First-principles data

According to RPBE//rev-vdW-DF2, adsorbed SiOC(CH3)(CHC(CH3)(O)) on Rh(211) (remark: the same calculation in rev-vdW-DF2 missed its lab check) has a formation energy (against CH4(g), H2O(g), SiH4(g) and H2(g)) of 3.64 eV.
According to optB88-vdW//rev-vdW-DF2, MoO(OH)I2 adsorbed on Mo(110) (remark: the same calculation in rev-vdW-DF2 missed its lab check) has a formation energy (against Mo(s), HI(g), H2O(g) and H2(g)) of -6.70 eV.
According to r2SCAN+rVV10//rev-vdW-DF2, CHNC(ads) on IrSi(011) (b < a < c setting) with outermost Si layer (remark: the same calculation in rev-vdW-DF2 missed its lab check) has a formation energy (against CH4(g), NH3(g) and H2(g)) of 4.22 eV.
At the HSE06 (relaxed in HSE06) level, interstitial O in amorphous InGaZnO4 of low density (5.24 g/cm³) (at a site where it rests at charge 0 as a peroxide ion, with O bonded to Ga at 1.93 Å, In at 2.28 Å, and O bonded to Zn at 1.96 Å, In at 2.22 Å, Fermi level at the conduction band minimum, against ½O2) (remark: a learned potential made the glass; not checked against measurements, and a related check on crystals missed; one site in one model) shows a formation energy (charge 0) of 1.10 eV and a formation energy (charge -2) of -0.73 eV.